DFT results

| Compound | Symmetry | System | Functional | Remark | Result |
|---|---|---|---|---|---|
| reaction Ru(EtCp)(dmpd)* → Ru(CH3C(CH2)CHC(CH2)CH2)(EtCp)* + H* on Ru(10-15) precovered with 5.9 CO per nm² | - | 1.69 nm² cell, dmpd: 2,4-dimethylpentadienyl | rev-vdW-DF2 | - | C–H distance in the transition state, breaking bond 1.48 Å; ν_imag of the transition state (magnitude, slab frozen) 671 1/cm; net Bader charge on the adsorbate in the activated complex -0.05 e; zero-point energy correction to the forward activation energy -0.08 eV |
| AlN:Bi (P63mc, [Bi] = 1.3×10²¹ cm⁻³, 2.78% of N sites) | - | periodic charge-neutral doping, pristine r2SCAN lattice constants, SOC not included | r2SCAN | not checked against measurements | calculated host bandgap before doping 4.882 eV |
| aqueous conversion of [Ba(C6H5O7)(H2O)5]⁻ (distorted dodecahedral, singlet, ligand bound by 1 alcohol OH and 2 carboxyl O, protonated at coordinated alcohol O) to [Ba(C6H5O7)(H2O)4]⁻ (capped trigonal prismatic, singlet, ligand bound by 1 alcohol OH and 2 carboxyl O, protonated at coordinated alcohol O) | - | balanced by liquid water; ligand, in any protonation state: citrate | ωB97M-V/SMD//B3LYP-D4 with no outer waters | not checked against measurements | standard ΔG at 25 °C 6.8 kJ/mol |
| Ge-doped AlAs (F-43m, 6.25% of Al sites substituted, 1.4×10²¹ cm⁻³) | - | periodic charge-neutral doping, pristine r2SCAN lattice constants, SOC not included | HSE06 on r2SCAN geometries | not checked against measurements | calculated host bandgap before doping 2.085 eV |
| HfO2(-111) (monoclinic, fluorinated, F coverage 18.3 nm⁻²) | - | surface O atom (bonded to 3 Hf; 3.2 Å below the adsorbate-free surface's top heavy atom; one of 3 alike) beside intact adsorbed HfCp(NMe2)3, at a coverage of 0.76/nm² | r2SCAN on r2SCAN+rVV10 geometries | the surface is metastable, as it has a lower form; a bond of the surface opens | ground-state QTAIM charge of O -1.29 e; Q_Bader of O (final state, incl. core-hole charge) -0.78 e; initial-state O 1s CLS range over like atoms (max − min) 0.26 eV |
| amorphous In-Ga-Zn oxide (In:Ga:Zn = 3:2:1) | - | Ga atom (neighbours O at 1.81, 1.82 and 1.85 Å; nearest metal Zn at 2.99 Å; 1.72 Å from the defect) at an O vacancy with one H 3.3 Å away (charge 0; as H on metal; the missing O was bonded to 1 Ga and 3 Zn; the metals nearest to the vacant site are Ga at 1.7 Å, In at 1.9 Å, Zn at 2.2 Å, Ga at 3.3 Å and In at 3.8 Å) | LAK on r2SCAN geometries | a learned potential made the glass; this form is never the stable one in HSE06 | local s spin magnetization inside the PAW sphere 0.042 electrons; p component of the local spin magnetization in the PAW sphere 0.065 electrons; atomic d spin population ρd within the PAW radius 0.011 electrons |
| (2×1)-reconstructed Ge(100) surface with each dimer atom capped by a single Br | - | etch step (*Ge)2(*GeBr)GeBr + MeOH(g) → (*Ge)2(*GeBr)Ge(OCH3) + HBr(g) (MeOH replacing Br), 1.28 nm² slab model | rev-vdW-DF2//r2SCAN+rVV10 | not checked against measurements | adsorption energy E_ads before reaction (negative = exothermic) -0.20 eV; energy of reaction for infinitely separated reactants and products 0.64 eV; reaction energy ΔEr (free reactants to adsorbed products, desorption excluded) 0.41 eV; E_des of the gaseous product 0.23 eV |
| a 4-atom Nb cluster on bare Si(100), with buckled dimers (p(2×2)) | - | lowest form found, unreacted with the surface | PBEsol | the same calculation in r2SCAN+rVV10 missed its lab check; an atom lies within the surface; may include a change of the surface itself; rests on an intact structure that is metastable against reacting with the surface; a cluster fell apart in this method; the flat form isn't level | dissociation energy into adsorbed 2-atom and 2-atom clusters 2.31 eV |
| M-phase (P21/c) Hf0.5Zr0.5O2 (-111) film with 6 layers of metal ions and vacuum on both sides | - | Hf and Zr planes in alternation, bare slab, 1 Mg substituted for Hf and 1 O vacancy per 44 Å² cell, dopants at mid-thickness | PBEsol on r2SCAN+rVV10 geometries | not checked against measurements | E_sol(Mg), rock-salt MgO consumed, monoclinic HfO2 released 1.891 eV per Mg; magnitude of the doping-induced change in the vacuum-level step 0.14 eV |
| non-crystalline In–Ga–Zn oxide with [In]:[Ga]:[Zn] = 2:1:2 | - | In atom (bonded to 6 O at 2.14 to 2.20 Å), defect-free quenched configuration #5 | LAK on r2SCAN geometries | such values missed their lab check, which had only other elements; a learned potential made the glass | ¹¹⁵In NMR quadrupolar coupling parameter C_Q 28 MHz |
| monoclinic zirconia | - | germanium–nitrogen complex (Ge_Zr–N_O), charge 0, spin 1/2, on the O site with 3 Zr at a mean 2.09 Å, about C1 symmetry, nucleus: N with 1 Ge at 1.93 Å and 2 Zr at 2.25 to 2.28 Å, part of the defect and with the most spin | r2SCAN on HSE06 geometries | this charge is never the stable one | ¹⁴N quadrupole coupling constant e²qQ/h 5.20 MHz; site spin magnetisation (Voronoi-cell integration) 0.885 electrons |
| β-Si3N4(0001) with 6.0 NH2 and 6.0 NH per nm² | - | band of the rock of CH3 bonded to N (mixed with the antisymmetric deformation of CH3 bonded to N; the highest in wavenumber of 3 such; 2 modes per cell) at the reacting site before the step N-Hf(NH2)(NMe2)2* + NH3 → N-Hf(NH2)2(NMe2)* + HNMe2 (earlier: Hf(NMe2)4 binds at N-H and loses NMe2 as HNMe2, then NH3 replaces the grafted group's NMe2 with NH2, releasing HNMe2), 1.5 nm² cell | r2SCAN+rVV10 | such values missed their lab check in r2SCAN+rVV10 | intensity-weighted mean harmonic frequency 1266 1/cm |
| alpha-quartz SiO2 | P3221 | Re on Si's site, charge +1, spin 1, about C2 symmetry, nucleus: O with 2 Si at 1.60 to 1.62 Å, 3.99 Å from the atom with the most spin, mean of 2 alike | DD-PBE0 on HSE06 geometries | - | isotropic ¹⁷O hyperfine constant A_iso -0.37 MHz; ¹⁷O dipolar hyperfine coupling T (A∥ = a_iso + 2T) -0.32 MHz; nuclear quadrupole coupling constant of ¹⁷O -5.51 MHz; site spin magnetisation (Voronoi-cell integration) 0.002 electrons |
| aqueous-phase rupture of the Si–O linkage by H3PO4 in gallium silicate modeled as the cluster Si(OH)3-OGa(OH)2(H2O) | - | plus 3 explicit H2O, etchant conc. 1 M, proceeding associatively | ωB97M-V/SMD//B3LYP-D4 | this method missed its lab check; the metal has fewer neighbors than in many solids, so may react far more easily than its film; the metal may hold too few waters; forms with a further bridge, which can be much lower, were left out | implicit solvation contribution to the free energy barrier at 25 °C -26.7 kJ/mol; zero-point correction to the Gibbs free energy barrier at 25 °C -1.8 kJ/mol; finite-temperature enthalpy correction to the Gibbs free energy barrier (without ZPVE) at 25 °C -2.6 kJ/mol; entropy correction (-TΔS) to the Gibbs activation energy at 25 °C 6.5 kJ/mol |
| M-phase (P21/c) ZrO2 (001) film with 6 layers of metal ions and vacuum on both sides | - | 2×1 cell, bare, 1 Hf_Zr per 54 Å² cell, dopants in the second cation layer | one-shot HSE06 on r2SCAN+rVV10 orbitals and geometries | not checked against measurements; the k-mesh can miss a band edge | ionization energy of the surface near the dopants 8.87 eV; E_vac − E_VBM at the far surface 8.85 eV; dopant-side electron affinity 3.38 eV; electron affinity (E_vac − EC), far face 3.36 eV; calculated bandgap (counting any surface states) 5.49 eV |
| gaseous MoO(BCl2O)(acac)2Cl | - | acac: acetylacetonate | ωB97X-D3(BJ) | - | μ 9.89 D |